Computed values

[r²SCAN+DMFT at 600 K, paramagnetic] cubic Ag3Ni4ScO12 [Im-3]: largest instantaneous local moment along one axis by DMFT = 1.33 μB, paramagnet's largest lasting local moment along one axis by DMFT = 0.53 μB, paramagnet's gap by DMFT = 0.0 eV
[HSE] monoclinic SrMn4O8 [C2/m]: volume = 14 Å³ per atom